Computed values

Calculations on an O dangling bond (backed by two Hf) with added H near the interface of amorphous HfO2 on monolayer MoS2 (1.2 Å into the amorphous HfO2 from interface 2) with HSE06+D3(BJ) (remark: one site in one model; the defect moves or rebonds away from this site; a lower structure may be missing; not checked against measurements) yield a binding energy (positive if bound) relative to interstitial H 5.4 Å into the amorphous HfO2 (Fermi level at the VBM of monolayer MoS2) of -0.77 eV.